We ran HSE06 on Ni₂RhW in P4/mmm and found that its θD^el is 348.2 K.

We ran HSE06 on Ta₂LiNaS₄ in P3̄m1 and found that its θD^el is 397.6 K.